First-principles data

La3Y2Pb3 in P63/mcm / DFT (r2SCAN) / net magnetic moment μ: 0.34 μB/atom